Simulation summary

A neutral Au-on-Al antisite in MnAu2Al (P63/mmc) (32-atom cell) was studied in DFT (PBEsol) (remark: doubtful), where its net spin magnetization integrated over the cell equals 33.9 μB.

Within DFT (PBEsol), a Cu atom occupying a Ca lattice site (site 2 of 2) in two-layer pseudowollastonite (CaSiO3) (1 in 6) is found to have a net spin magnetization integrated over the cell of 1 μB and a largest atomic spin magnetic moment of 0.640 μB.

A neutral Al-on-As antisite in Ga3AlAs2Sb2 (Cmm2) (32-atom cell) was studied in r2SCAN meta-GGA (remark: doubtful), where its net spin magnetization integrated over the cell equals 0.296 μB and its largest atomic spin magnetic moment equals 0.043 μB.

Within AM05, a F atom occupying an O lattice site (1-fold site) in CaSrS2O8 (P-3m1) (1 in 24) is found to have a net spin magnetization integrated over the cell of 1 μB and a largest atomic spin magnetic moment of 0.274 μB.